HSE06 hybrid DFT gives Ba3P4 (space group Fdd2) a calculated band gap of 1.09 eV.